half-monolayer (2×1) phase of O in triply coordinated sites on Mo(110), surface Mo atom (bonded to 2 O and 10 Mo, and to N of the adsorbate; 1.0 Å below the adsorbate-free surface's top heavy atom) beside the adsorbed product of the step Ti(NMe2)4 → Ti(NMe2)3* + NMe2*, adsorbed at an areal density of 0.89/nm² by r²SCAN on r²SCAN+rVV10 geometries (remark: the product may have lower forms) → Bader charge of Mo (ground state) 0.81 e, Bader charge of Mo (with the core hole, counting its charge) 0.34 e